Calculated properties

formula  space group  case  theory  remark  result
AgAlAs2Pb  #47  -  PET-OMat-S (machine-learned potential)  -  mean atomic volume 28.0 A^3/atom
ordered CsSn2Cl2.5Br2.5  #8  -  DFT-PBE  -  ΔH_f -1.25 eV atom⁻¹
CuPt-ordered Ga0.5Al0.5As  -  -  SevenNet-0 (machine-learned potential)  -  θ_D from elastic constants 305.4 K
Mg2InGaO5  P63/mmc  -  SevenNet-l3i5 (machine-learned potential)  without LO-TO splitting  highest phonon wavenumber at q = 0 (without LO–TO splitting) 630 1/cm
rock-salt CHf  #225  biaxially strained by -0.8% in the (001) plane  PET-OMat-S (machine-learned potential)  without LO-TO splitting  highest phonon wavenumber at q = 0 (without LO–TO splitting) 394 1/cm
CaF2HfO2  #160  -  SevenNet-l3i5 (machine-learned potential)  -  C44 73.54 GPa; ν_H 0.298; polycrystalline longitudinal sound velocity 5.628 km s⁻¹; transverse acoustic velocity v_T in polycrystalline form 3.021 km s⁻¹; θ_D from elastic constants 432.9 K
HgClI  P-4m2  -  GW (G₀W₀@PBE)  -  computed band-gap energy 1.48 eV
MoO9W2  #65  -1.5% [001] uniaxial strain  r2SCAN+rVV10  -  mean atomic volume 14.7 A^3/atom